DFT results

formula	space group	case	functional	remark	result
Sc2Ni2GeSi	P-6m2	-	mBEEF	-	theoretical bandgap 0.0 eV
Ag2Cu2TiSe4	I-42m	-	PBE0	-	lowest optical-branch frequency at the BZ center (negative for an imaginary mode) 44.41 cm-1
CsPbTlCl6	P312	+1% biaxial strain parallel to (11-20)	mBEEF	-	mean atomic volume 38 Å^3/atom
Hf3Se2	I4/mmm	-	HSE06+D3(BJ)	-	theoretical bandgap 0.0 eV
SnCGeSi5	Pmm2	-	r2SCAN+D3(BJ)	-	density of states within about 0.2 eV of the Fermi energy 0.059 states/eV per atom
Cd4S3Te	Amm2	-	HSE06 hybrid DFT	-	formation enthalpy -0.7 eV per atom
GaAl2P3	P3m1	+3% strain along the [0001] axis, no transverse cell relaxation	DFT (PBEsol)	-	energy difference ΔE with respect to the unstrained lattice 9.167 meV per atom; tension-positive uniaxial stress 4.818 GPa
Hf2WAl3	R-3m	+3% strain along the [0001] axis, no transverse cell relaxation	PET-OMAD-S (machine-learned potential)	without LO-TO splitting	maximum zone-center phonon frequency (no LO-TO splitting) 477 cm-1
Ba4PtPd	C2/m	-	HSE06 hybrid DFT	-	theoretical bandgap 0.0 eV
ScY2AlN4	I-4	-	MACE-MPA-0 (machine-learned potential)	-	lowest optical-branch frequency at the BZ center (negative for an imaginary mode) 144.2 cm-1
Ca3Tl3SeS2Cl3	Cm	-	HSE06 hybrid DFT	-	theoretical minimum direct energy gap 3.545 eV
La2CuOsSi6	Amm2	-	HSE03	-	theoretical bandgap 0.0 eV